Simulation summary

| Crystal | System | Functional | Saddle-point distance R(H···O) of the bond formed in the reaction [Å] | Saddle-point distance R(Ti···O) of the bond formed in the reaction [Å] | TS bond length of the scissile O-H bond [Å] | TS bond length of the scissile Ti-O bond [Å] | Transition-state ν_imag (lower bound) [cm^-1] |
|---|---|---|---|---|---|---|---|
| hydroxylated α-Al2O3(0001), with 15.3 bridging OH per nm² | reaction O-Ti(OiPr)3* + H2O → O-Ti(OH)(OiPr)2* + iPrOH (co-reactant's ligand exchange; following O-H* + Ti(OiPr)4 → O-Ti(OiPr)3* + iPrOH; the grafted Ti is bonded to one O and two OH of the surface), 1.37 nm² cell | r2SCAN+rVV10 | 1.10 | 2.08 | 1.32 | 2.31 | 270 |